Simulation summary

* TiMo3S6Se2, sheet, +3% biaxial strain in its plane: PBEsol (remark: doubtful) ionization potential 5.9 eV
* silver sulfide bromide (Fmm2, #42): r²SCAN energy relative to the R3 structure 3.10 meV/atom